First-principles data

DFT-r2SCAN run on amorphous InGaZnO4 with a low mass density of 4.75 g cm⁻³, Zn atom (neighbours O at 1.92, 1.96 and 1.98 Å; H at 1.62 Å; nearest metal Zn at 2.74 Å; 1.62 Å from the defect) at interstitial H (charge -1; as H on metal; nearest metals Zn at 1.6 Å, Zn at 1.7 Å, Ga at 3.7 Å, In at 3.8 Å and Zn at 3.9 Å) (remark: such values missed their lab check; a learned potential made the glass; usually not the lowest form at this charge; includes a lasting rearrangement of the glass) finished: ⁶⁷Zn quadrupolar coupling constant C_Q = -13.6 MHz, asymmetry parameter η of the electric field gradient tensor = 0.54